[hybrid DFT (HSE06)] Tm3YO6 [Ibca, #73] (remark: 4f levels left out): computed bandgap = 5.60 eV
[DFT (r2SCAN)] ScMg2Ti4C2 [R-3m, #166]: formation energy per atom = -0.48 eV per atom
[DFT (r2SCAN)] La4Be5B11O27F [P1]: formation energy per atom = -3.03 eV per atom
[Boltzmann equation in r2SCAN] AlHF2 [C2/c, #15], temperature: 300: isotropic average of the lattice thermal conductivity at 300 K at the r2SCAN level = 21.0 W m⁻¹ K⁻¹, lattice contribution to the thermal conductivity along the least conducting axis at 300 K, calculated by solving the BTE with the r²SCAN functional = 19.01 W m⁻¹ K⁻¹, ratio of largest to smallest principal lattice thermal conductivity at 300 K from the phonon Boltzmann equation at the r²SCAN level = 1.28, average phonon linewidth-to-frequency ratio at 300 K from the Boltzmann transport equation with r2SCAN = 1.00 %, off-diagonal share of the lattice thermal conductivity at 300 K from r2SCAN Boltzmann transport = 1.91 %